B diffusion along the bcc Mo Σ5[001](210) STGB by RPBE (remark: the same calculation in r2SCAN missed its lab check; may depend on the cell's width) → energy of the interstitial B above the most stable state of B there 0.05 eV